r²SCAN gives Li2W2O7 [P-1] (+1% biaxial strain in the (001) plane) a d_max from O to its first coordination shell of 2.167 Å and an out-of-plane strain normal to (001) of -0.785 %.
Experiment gives InP (F-43m) a band gap of 1.35 eV (sphalerite, at Γ). PBE0 gives the indium phosphide InP a computed bandgap energy of 1.99 eV.
MACE-MPA-0 (machine-learned potential) predicts that famatinite-type AlGa3As4 (+1% axial strain in the [100] direction) has an average volume per atom of 23.6 Å3/atom.
CHGNet 0.3.0 (machine-learned potential) gives the strontium barium hafnium oxide SrBaHf2O6 [P4/mmm, #123] (+1.6% (110) biaxial strain, out-of-plane dimension fixed) (remark: without LO-TO splitting) a highest optical phonon frequency at Γ of 641 1/cm.
GGA-PBE gives the indium gallium aluminum nitride In3GaAl2N6 [P3m1, #156] (P3m1-type order, 12% pairs of dissimilar atoms) (remark: doubtful: it includes the strain energy of another functional's geometry) an energy relative to the P3m1 ordering with 25% unlike pairs of -2.720 meV atom⁻¹.
r²SCAN predicts that PtHg3Se3Te [P4/mmm] (remark: doubtful) has a N(E) within ~0.2 eV of EF of 0.495 states/eV per atom.
PBE+D3(BJ) predicts that Mo4S3Se5 [P3m1] (P3m1 order with 15% unlike pairs) has a unit cell dimension a of 3.228 Å, a c-axis length of 24.97 Å, a ρ of 6.447 g/cm3 and a ⟨dNN⟩ of 2.465 Å.
PET-OMat-S (machine-learned potential) predicts that Ni2Cu3 [C2/m] (+2.4% biaxial strain in the (001) plane) has an average volume per atom of 11.5 Å3/atom.
MS2 gives Hg2SSe [P-4m2, #115] (at the lattice parameters of Cd2SSe) a computed bandgap energy of 0.00 eV.
DFT-LDA gives the Co-Ag-Sn compound Co3Ag3Sn2 [R3m, #160] (remark: doubtful) an average volume per atom of 14.9 Å3/atom.
PBE+D3(BJ) gives CdI2-type MgI2 [P-3m1, #164] ((0001)-plane biaxial strain: +2%) an out-of-plane strain normal to (0001) of -1.138 %.
PET-MAD-S 1.6 (machine-learned potential) predicts that the Mg-Ti-Ni-Bi compound MgTiNi2Bi2 [R3m, #160] ((0001)-plane biaxial strain: +1%) has an average volume per atom of 19.2 Å3/atom.
MACE-MPA-0 (machine-learned potential) predicts that Mg4SSeTe2 [Pm, #6] has an average volume per atom of 29.7 Å3/atom.
GGA-PBEsol gives GaAl3N4 [P-43m] (at 8 GPa) an average volume per atom of 10.3 Å3/atom.
PET-OMAD-S (machine-learned potential) predicts that the magnesium scandium gallium oxide MgScGaO4 [R3m, #160] ((0001)-plane biaxial strain: +1.6%) has a total energy per atom referenced to zero strain of 4.879 meV atom⁻¹ and a mean in-plane stress (negative in compression) of 4.246 GPa.
r²SCAN predicts that TaSnS4 [P-3m1] (remark: doubtful: it includes the strain energy of another functional's geometry) has a ΔEf of -0.67 eV atom⁻¹.